compound, system, method, remark, "Bader atomic charge of the O atom taking part in the reaction, at the transition state [e]", "Bader atomic charge of the Ru atom taking part in the reaction, at the transition state [e]", "Bader atomic charge of the C atom taking part in the reaction, at the transition state [e]"
amorphous SiO2 with 4.1 OH per nm², "reaction Ru(tmm)(CO)3 → Ru(tmm)(CO)2* + CO (Ru(tmm)(CO)3 = tricarbonyl(trimethylenemethane)ruthenium) at a full inhibitor layer of CF3COOH (bound by CF3COOH + OH* → C2O2F3* + H2O; 3.4 per nm²), less one molecule per cell,, 1.45 nm² cell", r²SCAN+rVV10, an unconfirmed saddle; one patch of a glass that a learned potential made; the slab has a lower form, -1.47, 0.85, 1.14